Simulation summary

| formula | space group | theory | remark | mixing enthalpy with respect to C2/m Ag8SbP2 and C2/m Ag8SbAs2 [meV atom⁻¹] |
|---|---|---|---|---|
| Ag8SbAsP | No. 5 | r2SCAN+SOC | doubtful: it includes the strain energy of another functional's geometry | 2.429 |